Task: estimate the r2SCAN meta-GGA result for iron distannide (Fddd) (spins alternating (001) planes) (remark: doubtful: it includes the strain energy of another functional's geometry).
Answer: E − E_FM (reference started ferromagnetic) 53.42 meV per Fe atom